Simulation summary

Q: What does rev-vdW-DF2 give for a 2D form of CoC₂N₂S₂ (C2/m, no. 12) (1 layer)?
A: The cleaving energy is 0.26 J/m^2.

Q: What does LDA give for a sheet of graphite (C) (P63/mmc) (3 layers)?
A: The cleaving energy is 0.19 J/m^2.

Q: What does rev-vdW-DF2 give for a 2D form of rhombohedral tungsten disulfide (2 layers)?
A: The cleaving energy is 0.38 J/m^2.

Task: estimate the PBE+D3(BJ) result for a 2D form of 1T-tin diselenide (P3̄m1, no. 164) (2 layers).
Answer: cleaving energy 0.37 J/m^2

Q: What does PBE+D3(BJ) give for a 2D form of WMoS₂Te₂ (Pm, no. 6) (2 layers)?
A: The cleaving energy is 0.55 J/m^2.

Q: What does r2SCAN+SOC give for a 2D form of ordered In₀.₅Ga₀.₅Se (R3m, no. 160) (4 layers) (remark: doubtful: it includes the strain energy of another functional's geometry)?
A: The cleaving energy is 0.04 J/m^2.

Q: What does r2SCAN+rVV10 give for a 2D form of BiSbS₃ (Cm, no. 8) (1 layer)?
A: The cleaving energy is 0.24 J/m^2.

Task: estimate the PBE+D3(BJ) result for a sheet of Sn3S2Se3Te (Cm) (1 layer).
Answer: cleaving energy 0.35 J/m^2

Q: What does PBE+D3(BJ) give for a 2D form of ordered In₀.₇₅Ga₀.₂₅Se (Pm, no. 6) (2 layers)?
A: The cleaving energy is 0.31 J/m^2.

Q: What does rVV10 give for a sheet of HfTiSe4 (C2/m) (2 layers)?
A: The cleaving energy is 0.43 J/m^2.

Q: What does PBE+D3(BJ) give for a 2D form of BiTaSe₄ (Cm, no. 8) (2 layers)?
A: The cleaving energy is 0.44 J/m^2.

Q: What does r2SCAN+rVV10 give for a 2D form of SnPb₃O₄ (I4mm, no. 107) (1 layer)?
A: The cleaving energy is 0.42 J/m^2.